Computed values

Os/Co3/Cu2 at −0.8% strain was studied in GGA-PBEsol, where its strain energy of magnet and cap equals 2.28 J/m². the Ir/Co3/Pt1/Cu2 heterostructure was studied in GGA-PBEsol, where its strain energy of magnet and cap equals 2.35 J/m². Within GGA-PBEsol, Ir/Co2/Re1/Ag2 at +0.5% strain is found to have a strain energy of magnet and cap of 1.67 J/m². the Ru/Co2/Re1/Ag1 stack under +1% strain was studied in GGA-PBEsol, where its strain energy of magnet and cap equals 1.50 J/m². Within GGA-PBEsol, the Cu/Co1/Ni3/Co1/Rh1/Cu2/Zn1 stack under +2% strain is found to have a strain energy of magnet and cap of 1.22 J/m². Within GGA-PBEsol, the Ir/Co1/Ni3/Co1/Rh1/Ru1/Zn1 stack under −2.5% strain is found to have a strain energy of magnet and cap of 2.02 J/m². Cu/Co1/Ni3/Co1/Rh1/Ag1/Zn1 at +2% strain was studied in GGA-PBEsol, where its strain energy of magnet and cap equals 2.24 J/m². Within GGA-PBEsol, Ir/Co3/Cu1 is found to have a strain energy of magnet and cap of 2.10 J/m². Os/Co4/Zn2 at −2.5% strain was studied in GGA-PBEsol, where its strain energy of magnet and cap equals 1.88 J/m².